Calculated properties

Mg3ZnS4 (P-43m)
functional: PET-OMat-S+D3(BJ) (machine-learned potential)
volume: 21.5 Å³ per atom

Hf2ZnN (R-3m), +2.4% biaxial strain in the (0001) plane
functional: DFT (r2SCAN)
volume: 15.8 Å³ per atom

PdPt2Sb2 (No. 166), under uniaxial strain of -2% in the [1-100] direction
functional: hybrid DFT (HSE06)
volume: 19.7 Å³ per atom

ordered In0.5Al0.5O (No. 8)
functional: r²SCAN+rVV10
volume: 16.3 Å³ per atom

AuGaSe2 (No. 122)
functional: DFT (LDA)
volume: 23.6 Å³ per atom

Hf3Zr3AuSn (R3)
functional: N12
volume: 20.6 Å³ per atom

LaAuNiZn (No. 160)
functional: r²SCAN+SOC
volume: 20.2 Å³ per atom

ordered MgS0.2Se0.2Te0.6 (No. 160)
functional: r²SCAN+D3(BJ)-ATM
volume: 29.4 Å³ per atom